{"compound": "tetragonal Hf4ZrN5", "space_group": "I4/mmm, No. 139", "system": "+2% biaxial strain in the (001) plane", "method": "LAK", "electronic DOS in a window of about ±0.2 eV centered on the Fermi energy [states/eV per atom]": 0.311}
{"compound": "rhombohedral CuAlTi2O6", "space_group": "R3, No. 146", "system": "+2.4% biaxial strain in the (0001) plane, other dimensions held", "method": "GGA-PBEsol", "remark": "without LO-TO splitting", "highest phonon wavenumber at q = 0 (without LO–TO splitting) [1/cm]": 663}
{"compound": "KSbSe2", "space_group": "P2/c", "system": "-3% biaxial strain in the (100) plane", "method": "PET-MAD-S 1.6 (machine-learned potential)", "lowest q = 0 optical phonon frequency ν_opt (minus sign if imaginary) [1/cm]": 24.06}
{"compound": "monoclinic H3GaO3", "space_group": "P21/c, No. 14", "method": "PBE+D3(BJ)", "theoretical smallest valence-to-conduction band gap at the same k-point [eV]": 4.058}
{"compound": "tetragonal ScNbSn4", "space_group": "I422, No. 97", "system": "+1.5% biaxial strain in the (110) plane", "method": "GGA-PBEsol", "cell volume per atom [Å3/atom]": 23.4}
{"compound": "cubic K2SnCl6", "system": "+0.75% biaxial strain in the (001) plane", "method": "GGA-PBE", "lowest q = 0 optical phonon frequency ν_opt (minus sign if imaginary) [1/cm]": -42.02}
{"compound": "Co3Pd5Ni2", "space_group": "P3m1", "system": "+3% uniaxial strain along [11-20], other dimensions held", "method": "GGA-PBE", "average nearest-neighbour interatomic distance [Å]": 2.568, "d_min(Pd–first shell) [Å]": 2.611, "largest Pd–ligand distance in the first coordination shell [Å]": 2.881}
{"compound": "rhombohedral KAsGeO", "space_group": "R3m, No. 160", "method": "r²SCAN", "mass per unit volume [g/cm^3]": 2.581, "average nearest-neighbour interatomic distance [Å]": 2.098, "length of lattice vector a [Å]": 4.735, "lattice parameter c [Å]": 20.14, "Ge-site bond distance averaged over the first neighbor shell [Å]": 1.685}